crystal  space group  case  method  remark  energy of substitution [eV]
AgCuIn4  Fmmm  Zn substituting for Cu, 1 in 4  DFT-PBEsol  -  0.2
V2Al3  P4/m, No. 83  Al-site Ge (Ge_Al) (next to 6 Al and 6 V), on 1 of 18 sublattice sites  DFT (LDA)  doubtful: it includes the strain energy of another functional's geometry  0.1
Ti9In3O2  P-3m1, No. 164  Ti-site Nb (Nb_Ti) (13-fold site), on 1 of 18 sublattice sites  vdW-DF-C09  doubtful: it includes the strain energy of another functional's geometry  0.3
Pt4S4SeTe3  Cm, No. 8  S-site As (As_S) (site 1 of 3), on 1 of 12 sublattice sites  DFT-r2SCAN  doubtful: it includes the strain energy of another functional's geometry  0.0
HfSTe  P-3m1, No. 164  Te-site I (I_Te), on 1 of 8 sublattice sites  optB88-vdW  doubtful: it includes the strain energy of another functional's geometry  -0.4
WTi3C4  I4/mmm, No. 139  W-site vanadium, on 1 of 4 sublattice sites  SevenNet-l3i5 (machine-learned potential)  -  -0.4
Sc6Al2CN  I4/mmm, No. 139  Al-site Ge (Ge_Al), on 1 of 6 sublattice sites  vdW-DF3-opt2  doubtful: it includes the strain energy of another functional's geometry  -0.8
Ru2Si  Pnma, No. 62  Si-site Li (Li_Si), on 1 of 8 sublattice sites  DFT (LDA)  doubtful: it includes the strain energy of another functional's geometry  2.6